Computed values

Formula & Space group & System & Functional & Remark & Result \\
\hline
ZrSiO$_4$ (zirconium orthosilicate) & I4$_1$/amd & interstitial arsenic, under the most favourable growth conditions for the dopant, Δμ_As = 0 eV relative to the elemental phase & r2SCAN with HSE06 band edges & a lower state may be missing; an unsure finite-size correction; not checked against measurements & formation energy in the +5 charge state with the Fermi level at the valence band maximum -6.34 eV; formation energy in the +4 charge state with the Fermi level at the valence band maximum -4.31 eV; formation energy in the -5 charge state with the Fermi level at the valence band maximum 35.93 eV \\
MoCl$_5$ on the fully Si–H terminated Si(110) surface & - & molecular adsorption, coverage 0.80 nm⁻² & r2SCAN+rVV10 & the gap nearly closes, so it's sensitive to the cell and method & E$_c$^nl contribution to E$_{ads}$ -0.34 eV; ZPE change on adsorption 0.01 eV; highest adsorbate harmonic frequency 457 1/cm \\